First-principles data

IrV₂C(112̄0) (space group R3m, #160) (thickness t = 8.5 Å) was studied in SevenNet-0 (machine-learned potential), where its γ_surf equals 2.76 J/m^2. Zr₄NO(110) (space group I4₁md, #109) (thickness t = 10.7 Å) was studied in vdW-DF3-opt2 (remark: doubtful: it includes the strain energy of another functional's geometry), where its γ_surf equals 2.51 J/m^2. CrW₄V₅(101) (space group P4/mmm, #123) (thickness t = 11.8 Å) was studied in vdW-DF-cx (remark: doubtful: it includes the strain energy of another functional's geometry), where its γ_surf equals 3.90 J/m^2. ZnRh₂Mo(110) (space group P4/mmm, #123) (thickness t = 3.9 Å) was studied in HSEsol (remark: doubtful: it includes the strain energy of another functional's geometry), where its γ_surf equals 2.65 J/m^2.